Calculated properties

crystal; system; theory; remark; result
amorphous SiO2 with an OH coverage of 4.1 nm⁻²; "etch step (*O)2SiF2 + HF(g) + NH3(g) → (*O)SiF3 + *OH + NH3(g) (HF breaking the Si-O back bond, with NH3 as the proton's relay; once the site has reacted with 1 HF), starting geometry around one Si atom: Si-F bonds of 1.57 and 1.57 Å, Si-O bonds of 1.61 and 1.61 Å, in a cell of 1.45 nm²"; transition-state theory on r²SCAN+rVV10; "this method missed its lab check on barriers; one patch of a glass that a learned potential made; one site of one small amorphous model; the products lie above the transition state; the surface is metastable, as it has a lower form"; "log10 of the rate constant of crossing the barrier in s⁻¹ (from the adsorbed state, 25 °C) 2.1; log10 of the rate constant of crossing the barrier in s⁻¹ (from the adsorbed state, 250 °C) 6.8; log10 of the rate constant of crossing the barrier in s⁻¹ (from the adsorbed state, 600 °C) 9.3"
bixbyite Y2O3(111) ALD starting surface with 3.1 bridging hydroxyls (OH) per nm²; reaction O-H* + TiCl4 → O-TiCl3* + HCl (first ligand exchange), surface cell area 1.94 nm²; transition-state theory on RPBE//r²SCAN+rVV10; "r2SCAN+rVV10 missed its lab check on barriers; a lower path may exist"; "log10 of the rate constant of crossing the barrier in s⁻¹ (from the adsorbed state, 100 °C) 4.8; log10 of the rate constant of crossing the barrier in s⁻¹ (from the adsorbed state, 200 °C) 6.4; log10 of the rate constant of crossing the barrier in s⁻¹ (from the adsorbed state, 300 °C) 7.5; log10 of the rate constant of crossing the barrier in s⁻¹ (from the adsorbed state, 400 °C) 8.3"